Simulation summary

At the r2SCAN+rVV10 level, AgAl5Te8 (C2) shows a number of 4d electrons per silver atom in filled states of 9.9, a centre of gravity of the occupied Ag 4d states with respect to the top of the valence band of -3.59 eV, a number of 3p electrons per aluminum atom in filled states of 1.8, a number of 5s electrons per tellurium atom in filled states of 1.7, a centre of gravity of the occupied Te 5s states with respect to the top of the valence band of -11.21 eV and a number of 5p electrons per tellurium atom in filled states of 4.4.
According to DFT (r2SCAN), tetragonal GaZn3Pt12 (P4/mmm, No. 123) has a number of 5d electrons per platinum atom in filled states of 9.0, a mean energy of the filled platinum 5d states measured from the Fermi level of -3.37 eV, a number of 3d electrons per zinc atom in filled states of 10, a mean energy of the filled zinc 3d states measured from the Fermi level of -7.08 eV, a number of 4s electrons per gallium atom in filled states of 1.3 and a mean energy of the filled gallium 4s states measured from the Fermi level of -6.85 eV.